DFT results

CaCuIn2 (Cmcm), pressure: 0.5 GPa | PET-OMat-S (machine-learned potential) | lowest optical-branch frequency at the BZ center (negative for an imaginary mode) 64.94 cm⁻¹
Sb4S5 (P21) | rVV10 | lowest optical-branch frequency at the BZ center (negative for an imaginary mode) 25.31 cm⁻¹
MgPb3SnS5 (R3m), -2.4% uniaxial strain along [0001] | PBEsol | lowest optical-branch frequency at the BZ center (negative for an imaginary mode) 36.83 cm⁻¹
AgZrPO5 (C2/c) | SevenNet-l3i5 (machine-learned potential) | lowest optical-branch frequency at the BZ center (negative for an imaginary mode) 23.15 cm⁻¹